{"formula": "Nb2V3Mo6", "sg": "C2/m", "xc": "r²SCAN", "states at the Fermi level per eV per atom of its element (Nb 4d)": 0.54, "states at the Fermi level per eV per atom of its element (V 3d)": 0.81, "states at the Fermi level per eV per atom of its element (Mo 4d)": 0.36}
{"formula": "Sr2NiZn3Ge4", "sg": "P-4m2", "xc": "r²SCAN", "states at the Fermi level per eV per atom of its element (Sr 4d)": 0.33, "states at the Fermi level per eV per atom of its element (Ni 3d)": 0.89, "states at the Fermi level per eV per atom of its element (Zn 3d)": 0.017, "states at the Fermi level per eV per atom of its element (Ge 4s)": 0.053, "states at the Fermi level per eV per atom of its element (Ge 4p)": 0.45}
{"formula": "Mg2Pt", "sg": "Pnma", "xc": "r²SCAN", "states at the Fermi level per eV per atom of its element (Pt 5d)": 0.13}
{"formula": "cubic Hf1 Mo4 Nb1", "sg": "F-43m", "xc": "r²SCAN", "states at the Fermi level per eV per atom of its element (Hf 5d)": 0.39, "states at the Fermi level per eV per atom of its element (Nb 4d)": 0.50, "states at the Fermi level per eV per atom of its element (Mo 4d)": 0.52}
{"formula": "triclinic C2 O6 Pd1 Yb1", "sg": "P-1", "xc": "r²SCAN", "states at the Fermi level per eV per atom of its element (Yb 5d)": 0.026, "states at the Fermi level per eV per atom of its element (Yb 4f)": 2.93, "states at the Fermi level per eV per atom of its element (Pd 4d)": 1.18, "states at the Fermi level per eV per atom of its element (C 2p)": 0.019, "states at the Fermi level per eV per atom of its element (O 2p)": 0.12}
{"formula": "monoclinic Ag5 Au4 In1", "sg": "C2/m", "xc": "r²SCAN", "states at the Fermi level per eV per atom of its element (Ag 4d)": 0.042, "states at the Fermi level per eV per atom of its element (Au 5d)": 0.073, "states at the Fermi level per eV per atom of its element (In 5s)": 0.12, "states at the Fermi level per eV per atom of its element (In 5p)": 0.46}
{"formula": "orthorhombic Pt5 Sc6", "sg": "Immm", "xc": "r²SCAN", "states at the Fermi level per eV per atom of its element (Sc 3d)": 0.55, "states at the Fermi level per eV per atom of its element (Pt 5d)": 0.23}
{"formula": "orthorhombic Ca3 Ga2 Si2", "sg": "Immm", "xc": "r²SCAN", "states at the Fermi level per eV per atom of its element (Ca 3d)": 0.27, "states at the Fermi level per eV per atom of its element (Ga 4s)": 0.038, "states at the Fermi level per eV per atom of its element (Ga 4p)": 0.20, "states at the Fermi level per eV per atom of its element (Si 3p)": 0.14}
{"formula": "Y4In", "sg": "C2/m", "xc": "r²SCAN", "states at the Fermi level per eV per atom of its element (Y 4d)": 0.83, "states at the Fermi level per eV per atom of its element (In 5s)": 0.009, "states at the Fermi level per eV per atom of its element (In 5p)": 0.22}
{"formula": "orthorhombic In4 Ir1 Ni1 Sc2", "sg": "Amm2", "xc": "r²SCAN", "states at the Fermi level per eV per atom of its element (Sc 3d)": 0.79, "states at the Fermi level per eV per atom of its element (Ni 3d)": 0.41, "states at the Fermi level per eV per atom of its element (Ir 5d)": 0.36, "states at the Fermi level per eV per atom of its element (In 5s)": 0.035, "states at the Fermi level per eV per atom of its element (In 5p)": 0.35}
{"formula": "orthorhombic B4 Zr3", "sg": "Immm", "xc": "r²SCAN", "states at the Fermi level per eV per atom of its element (Zr 4d)": 0.73, "states at the Fermi level per eV per atom of its element (B 2p)": 0.12}
{"formula": "tetragonal Ge1 Pd4 Sr2 Zn3", "sg": "P-4m2", "xc": "r²SCAN", "states at the Fermi level per eV per atom of its element (Sr 4d)": 0.58, "states at the Fermi level per eV per atom of its element (Pd 4d)": 0.24, "states at the Fermi level per eV per atom of its element (Zn 3d)": 0.007, "states at the Fermi level per eV per atom of its element (Ge 4s)": 0.035, "states at the Fermi level per eV per atom of its element (Ge 4p)": 0.95}